In the lab, SiC (phase not stated) shows a formation enthalpy of -15 kcal/mol (298 K). According to r2SCAN, 24R-SiC has an enthalpy of formation of -0.36 eV atom⁻¹.